First-principles data

| crystal | case | method | remark | energy relative to the unstrained cell [meV/atom] |
|---|---|---|---|---|
| high-temperature V$_3$O$_5$ | -3% biaxial strain in the (001) plane | PBEsol | doubtful | 14.89 |